First-principles data

| formula | system | theory | remark | result |
|---|---|---|---|---|
| silicon | O-Al pair (O_i–Al_Si), charge 0, spin 1/2, about Cs symmetry, nucleus: Si with 4 Si at 2.35 to 2.36 Å, 5.74 Å from the atom with the most spin | PBEsol on HSE06 geometries | this charge is never the stable one; probably depends on the cell's size; sensitive to the k-mesh | N↑ − N↓ in the atom's Voronoi cell 0.012 electrons |
| 4H-silicon carbide | silicon–carbon divacancy (Vac_Si–Vac_C), 4H polytype, charge +1, spin 3/2, on the hexagonal site of C and the hexagonal site of Si, about C3v symmetry, nucleus: Si with 4 C at 1.85 to 1.89 Å, 1.85 Å from the atom with the most spin, mean of 3 alike | HSE | a state with opposed spins is lower; not HSE06's ground state | N↑ − N↓ in the atom's Voronoi cell 0.008 electrons; l = 0 projected spin population in the atom's PAW sphere -0.004 electrons; atomic p spin population ρp (PAW sphere) -0.008 electrons; d contribution to the site's PAW-sphere spin magnetisation 0.011 electrons |